Calculated properties

We ran r2SCAN on BaAu3Si [R3m] and found that its DOS near E$_{F}$ (about ±0.2 eV) is 0.296 states/eV per atom, its polarization-averaged intraband plasma energy is 4.769 eV, its in-plane Drude plasma frequency is 4.692 eV, its ħω_p,c is 4.920 eV, its directionally averaged resistivity–mean free path product is 18.88 10⁻¹⁶ Ω m² and its product of resistivity and electron mean free path in the ab plane is 19.45 10⁻¹⁶ Ω m².
When Ga$_{3}$Y [Pm$\bar{3}$m] (on the lattice of YAl3) is calculated with r2SCAN, the DOS near E$_{F}$ (about ±0.2 eV) is 0.388 states/eV per atom and the average electron speed at the Fermi level is 8.013 10⁵ m/s.
When GaTi$_{4}$Ge [P4/mmm] (on the lattice of V4GaGe) is calculated with rSCAN, the DOS near E$_{F}$ (about ±0.2 eV) is 0.611 states/eV per atom.
When Co$_{2}$CaSiSb [I4mm] (-2.4% biaxial strain in the (001) plane) is calculated with LDA, the DOS near E$_{F}$ (about ±0.2 eV) is 0.504 states/eV per atom.
When LaAgAs [P-6m2] is calculated with vdW-DF-C09, the DOS near E$_{F}$ (about ±0.2 eV) is 0.824 states/eV per atom and the average electron speed at the Fermi level is 3.113 10⁵ m/s.
When SnCoMn$_{2}$ [F$\bar{4}$3m] (-1.2% uniaxial strain along [111]) is calculated with HSE03, the DOS near E$_{F}$ (about ±0.2 eV) is 0.399 states/eV per atom, the spin polarization near the Fermi level is -34.10 %, the highest spin magnetic moment among all atomic sites is 4.016 μB, the total energy per atom referenced to zero strain is 1.197 meV atom⁻¹ and the σ$_{uniaxial}$ (tensile > 0) is -2.409 GPa.
We ran PBEsol on V4GaSn [P4/mmm] and found that its DOS near E$_{F}$ (about ±0.2 eV) is 0.670 states/eV per atom, its shear modulus (VRH average) is 88.58 GPa, its Young's modulus (Voigt–Reuss–Hill average) is 225.6 GPa, its second-order elastic constant C$_{11}$ is 254.7 GPa, its second-order elastic constant C$_{12}$ is 142.6 GPa and its second-order elastic constant C$_{13}$ is 109.5 GPa.
We ran AM05 on Al$_{3}$ZnSc$_{2}$ [R$\bar{3}$m] (+1.5% biaxial strain in the (0001) plane, other dimensions held) and found that its DOS near E$_{F}$ (about ±0.2 eV) is 0.739 states/eV per atom, its total energy per atom referenced to zero strain is 5.377 meV atom⁻¹ and its half-trace of the in-plane stress tensor (compression negative) is 3.280 GPa.
When Sn$_{3}$Te$_{4}$ [R$\bar{3}$m] is calculated with rVV10, the DOS near E$_{F}$ (about ±0.2 eV) is 0.631 states/eV per atom.
When VMo3 [Fm-3m] is calculated with vdW-DF2, the DOS near E$_{F}$ (about ±0.2 eV) is 0.611 states/eV per atom and the average electron speed at the Fermi level is 5.983 10⁵ m/s.
When AlTa$_{2}$ [Fmmm] (on the lattice of Mo2Al) is calculated with LDA (VWN), the DOS near E$_{F}$ (about ±0.2 eV) is 0.763 states/eV per atom and the average electron speed at the Fermi level is 4.649 10⁵ m/s.
When Nb5Ni [Cmmm] (-1% biaxial strain in the (001) plane) is calculated with HSE06, the DOS near E$_{F}$ (about ±0.2 eV) is 0.707 states/eV per atom, the total energy per atom referenced to zero strain is 3.102 meV atom⁻¹ and the half-trace of the in-plane stress tensor (compression negative) is -2.879 GPa.
When Pt$_{3}$Co [Pm$\bar{3}$m] (+1.2% shear strain between [110] and [001]) is calculated with LDA, the DOS near E$_{F}$ (about ±0.2 eV) is 1.359 states/eV per atom, the average electron speed at the Fermi level is 3.303 10⁵ m/s, the spin polarization near the Fermi level is -37.93 %, the highest spin magnetic moment among all atomic sites is 1.724 μB, the total energy per atom referenced to zero strain is 0.843 meV atom⁻¹ and the shear stress component is 1.648 GPa. As measured, unstrained Pt3Co (L1_2 ordered, Pm-3m) has an ordered moment of 1.64 μB (for Co, bulk, chemically ordered, polarized neutron scattering).
We ran HSE06 on B2 CuPd (-1% biaxial strain in the (111) plane) and found that its DOS near E$_{F}$ (about ±0.2 eV) is 0.218 states/eV per atom, its average electron speed at the Fermi level is 8.975 10⁵ m/s, its total energy per atom referenced to zero strain is 2.773 meV atom⁻¹ and its half-trace of the in-plane stress tensor (compression negative) is -3.307 GPa.
We ran PBEsol on LaIr2Al3 [P6/mmm] and found that its DOS near E$_{F}$ (about ±0.2 eV) is 0.554 states/eV per atom, its shear modulus (VRH average) is 70.24 GPa, its Young's modulus (Voigt–Reuss–Hill average) is 181.3 GPa, its second-order elastic constant C$_{11}$ is 222.4 GPa, its second-order elastic constant C$_{12}$ is 82.06 GPa and its second-order elastic constant C$_{13}$ is 101.8 GPa.
When ordered TiSi$_{0.5}$Ge$_{0.5}$ [P2/m] is calculated with N12, the DOS near E$_{F}$ (about ±0.2 eV) is 0.606 states/eV per atom.